DFT results

According to DFT (r2SCAN), orthorhombic La₆Au₅Sn (Cmmm) has an imaginary dielectric function ε2 (interband only) at 3 eV of 6.8 and an imaginary dielectric function ε2 (interband only) at 5 eV of 8.2.
According to r2SCAN+rVV10, CuIrTe4 (C2/m) has an imaginary dielectric function ε2 (interband only) at 3 eV of 12 and an imaginary dielectric function ε2 (interband only) at 5 eV of 7.6.
At the DFT (r2SCAN) level, Zr2AgGe2 (P4/mbm) shows an imaginary dielectric function ε2 (interband only) at 0.5 eV of 42, an imaginary dielectric function ε2 (interband only) at 0.75 eV of 31, an imaginary dielectric function ε2 (interband only) at 1 eV of 25, an imaginary dielectric function ε2 (interband only) at 1.25 eV of 21, an imaginary dielectric function ε2 (interband only) at 1.5 eV of 18 and an imaginary dielectric function ε2 (interband only) at 2 eV of 18.
According to DFT (r2SCAN), monoclinic Sr₃Pt₄Ga₇ (C2/m) has an imaginary dielectric function ε2 (interband only) at 0.5 eV of 103, an imaginary dielectric function ε2 (interband only) at 0.75 eV of 65, an imaginary dielectric function ε2 (interband only) at 1 eV of 48, an imaginary dielectric function ε2 (interband only) at 1.25 eV of 35, an imaginary dielectric function ε2 (interband only) at 1.5 eV of 28 and an imaginary dielectric function ε2 (interband only) at 2 eV of 18.
At the DFT (r2SCAN) level, tetragonal EuRu₂As₂ (I4/mmm) shows an imaginary dielectric function ε2 (interband only) at 3 eV of 10 and an imaginary dielectric function ε2 (interband only) at 5 eV of 8.3.
At the r2SCAN+rVV10 level, orthorhombic Ba₃ZnGa (Cmcm) shows an imaginary dielectric function ε2 (interband only) at 3 eV of 4.4 and an imaginary dielectric function ε2 (interband only) at 5 eV of 3.1.
According to DFT (r2SCAN), CuNiCo4Se8 (F-43m) has an imaginary dielectric function ε2 (interband only) at 3 eV of 11 and an imaginary dielectric function ε2 (interband only) at 5 eV of 4.5.
According to DFT (r2SCAN), tetragonal CuAgAu₂ (I4/mmm) has an imaginary dielectric function ε2 (interband only) at 3 eV of 8.3 and an imaginary dielectric function ε2 (interband only) at 5 eV of 4.7.
At the DFT (r2SCAN) level, Ho4IrIn (F-43m) shows an imaginary dielectric function ε2 (interband only) at 3 eV of 15 and an imaginary dielectric function ε2 (interband only) at 5 eV of 8.7.
At the DFT (r2SCAN) level, CaPdPt (Imma) shows an imaginary dielectric function ε2 (interband only) at 0.5 eV of 56, an imaginary dielectric function ε2 (interband only) at 0.75 eV of 37, an imaginary dielectric function ε2 (interband only) at 1 eV of 25, an imaginary dielectric function ε2 (interband only) at 1.25 eV of 31, an imaginary dielectric function ε2 (interband only) at 1.5 eV of 33 and an imaginary dielectric function ε2 (interband only) at 2 eV of 14.
At the DFT (r2SCAN) level, monoclinic Ba₂RhAg (P2₁/m) shows an imaginary dielectric function ε2 (interband only) at 0.5 eV of 32, an imaginary dielectric function ε2 (interband only) at 0.75 eV of 28, an imaginary dielectric function ε2 (interband only) at 1 eV of 23, an imaginary dielectric function ε2 (interband only) at 1.25 eV of 20, an imaginary dielectric function ε2 (interband only) at 1.5 eV of 19 and an imaginary dielectric function ε2 (interband only) at 2 eV of 17.
According to DFT (r2SCAN), tetragonal Sr₂Zn₃Ga₄Sn (P-4m2) has an imaginary dielectric function ε2 (interband only) at 0.5 eV of 44, an imaginary dielectric function ε2 (interband only) at 0.75 eV of 25, an imaginary dielectric function ε2 (interband only) at 1 eV of 19, an imaginary dielectric function ε2 (interband only) at 1.25 eV of 20, an imaginary dielectric function ε2 (interband only) at 1.5 eV of 23 and an imaginary dielectric function ε2 (interband only) at 2 eV of 25.
According to DFT (r2SCAN), Mg6Pd5Bi (Immm) has an imaginary dielectric function ε2 (interband only) at 3 eV of 7.0 and an imaginary dielectric function ε2 (interband only) at 5 eV of 4.3.
According to DFT (r2SCAN), hexagonal Zr₅CuSn₃ (P6₃/mcm) has an imaginary dielectric function ε2 (interband only) at 3 eV of 13 and an imaginary dielectric function ε2 (interband only) at 5 eV of 11.
At the DFT (r2SCAN) level, monoclinic Ba₃RhCu (P2₁/m) shows an imaginary dielectric function ε2 (interband only) at 0.5 eV of 41, an imaginary dielectric function ε2 (interband only) at 0.75 eV of 26, an imaginary dielectric function ε2 (interband only) at 1 eV of 21, an imaginary dielectric function ε2 (interband only) at 1.25 eV of 19, an imaginary dielectric function ε2 (interband only) at 1.5 eV of 16 and an imaginary dielectric function ε2 (interband only) at 2 eV of 15.
At the DFT (r2SCAN) level, monoclinic Au₄ZnAl (C2/c) shows an imaginary dielectric function ε2 (interband only) at 3 eV of 6.8 and an imaginary dielectric function ε2 (interband only) at 5 eV of 4.4.
At the DFT (r2SCAN) level, Mg2Pd2Zn3 (C2/m) shows an imaginary dielectric function ε2 (interband only) at 3 eV of 11 and an imaginary dielectric function ε2 (interband only) at 5 eV of 5.1.
At the DFT (r2SCAN) level, tetragonal Mg₄Au₃Zn (P4/mmm) shows an imaginary dielectric function ε2 (interband only) at 0.5 eV of 65, an imaginary dielectric function ε2 (interband only) at 0.75 eV of 37, an imaginary dielectric function ε2 (interband only) at 1 eV of 40, an imaginary dielectric function ε2 (interband only) at 1.25 eV of 44, an imaginary dielectric function ε2 (interband only) at 1.5 eV of 37 and an imaginary dielectric function ε2 (interband only) at 2 eV of 10.
According to DFT (r2SCAN), tetragonal URh₂Si₂ (I4/mmm) has an imaginary dielectric function ε2 (interband only) at 3 eV of 13 and an imaginary dielectric function ε2 (interband only) at 5 eV of 9.1.
At the DFT (r2SCAN) level, hexagonal Zr₄Ti₃ (P6₃/m) shows an imaginary dielectric function ε2 (interband only) at 0.5 eV of 67, an imaginary dielectric function ε2 (interband only) at 0.75 eV of 65, an imaginary dielectric function ε2 (interband only) at 1 eV of 51, an imaginary dielectric function ε2 (interband only) at 1.25 eV of 40, an imaginary dielectric function ε2 (interband only) at 1.5 eV of 34 and an imaginary dielectric function ε2 (interband only) at 2 eV of 30.
At the DFT (r2SCAN) level, tetragonal ZrV₂Ga₂ (I4/mmm) shows an imaginary dielectric function ε2 (interband only) at 3 eV of 15 and an imaginary dielectric function ε2 (interband only) at 5 eV of 7.9.
At the DFT (r2SCAN) level, monoclinic MgIn₃Ga₂ (C2/m) shows an imaginary dielectric function ε2 (interband only) at 3 eV of 8.0 and an imaginary dielectric function ε2 (interband only) at 5 eV of 1.6.
According to r2SCAN+rVV10, rhombohedral Ba₂PtGe (R3m) has an imaginary dielectric function ε2 (interband only) at 3 eV of 3.7 and an imaginary dielectric function ε2 (interband only) at 5 eV of 4.3.
According to DFT (r2SCAN), tetragonal YNiBC (P4/nmm) has an imaginary dielectric function ε2 (interband only) at 3 eV of 10 and an imaginary dielectric function ε2 (interband only) at 5 eV of 5.5.
At the DFT (r2SCAN) level, orthorhombic CePtSn (Pnma) shows an imaginary dielectric function ε2 (interband only) at 3 eV of 11 and an imaginary dielectric function ε2 (interband only) at 5 eV of 10.
According to DFT (r2SCAN), tetragonal YMg₂Pt₉ (P4/mmm) has an imaginary dielectric function ε2 (interband only) at 0.5 eV of 85, an imaginary dielectric function ε2 (interband only) at 0.75 eV of 41, an imaginary dielectric function ε2 (interband only) at 1 eV of 33, an imaginary dielectric function ε2 (interband only) at 1.25 eV of 27, an imaginary dielectric function ε2 (interband only) at 1.5 eV of 23 and an imaginary dielectric function ε2 (interband only) at 2 eV of 23.
At the DFT (r2SCAN) level, Ta4Ga2N (Pbam) shows an imaginary dielectric function ε2 (interband only) at 0.5 eV of 44, an imaginary dielectric function ε2 (interband only) at 0.75 eV of 32, an imaginary dielectric function ε2 (interband only) at 1 eV of 29, an imaginary dielectric function ε2 (interband only) at 1.25 eV of 25, an imaginary dielectric function ε2 (interband only) at 1.5 eV of 23 and an imaginary dielectric function ε2 (interband only) at 2 eV of 21.
According to DFT (r2SCAN), tetragonal Y₂Ir₃CuP₄ (P-4m2) has an imaginary dielectric function ε2 (interband only) at 3 eV of 11 and an imaginary dielectric function ε2 (interband only) at 5 eV of 8.6.
According to DFT (r2SCAN), trigonal YPdPt₂Ge₂ (P-3m1) has an imaginary dielectric function ε2 (interband only) at 3 eV of 8.8 and an imaginary dielectric function ε2 (interband only) at 5 eV of 8.2.
According to DFT (r2SCAN), monoclinic Ni₄CuAl₂ (P2₁/m) has an imaginary dielectric function ε2 (interband only) at 3 eV of 8.9 and an imaginary dielectric function ε2 (interband only) at 5 eV of 9.6.
According to DFT (r2SCAN), hexagonal MnRhSi (P-62m) has an imaginary dielectric function ε2 (interband only) at 3 eV of 19 and an imaginary dielectric function ε2 (interband only) at 5 eV of 8.1.
At the r2SCAN+rVV10 level, monoclinic Cu₂ZnGeTe₃S (Cm) shows an imaginary dielectric function ε2 (interband only) at 3 eV of 7.0 and an imaginary dielectric function ε2 (interband only) at 5 eV of 9.8.